Computed values

the third transition state in the aqueous cleavage of the Si-H bond of SiH(OH)2-H by OH⁻ (3 further explicit waters, etchant at 1 mol/L, associative path; at this point: H transfer) was studied in ωB97M-V/SMD//B3LYP-D4, where its IAO atomic charge at the Si centre equals 1.64 e and its IAO charge on the leaving H equals -0.42 e.
the third transition state in the aqueous cleavage of the Si-Si bond of Si(SiH3)(OH)2-SiH3 (a cluster model of silicon) by F⁻ (6 further explicit waters, etchant at 1 mol/L, associative path; at this point: H transfer) was studied in ωB97M-V/SMD//B3LYP-D4, where its IAO atomic charge at the Si centre equals 1.55 e and its IAO charge on the leaving Si equals -0.08 e.
the fourth transition state in the aqueous cleavage of the Si-Si bond of SiH2(NH2)-SiH3 (a cluster model of silicon-rich nitride) by HF (3 further explicit waters, etchant at 1 mol/L, associative path; at this point: 2 H transfers) was studied in ωB97M-V/SMD//B3LYP-D4, where its IAO atomic charge at the Si centre equals 1.37 e and its IAO charge on the leaving Si equals -0.17 e.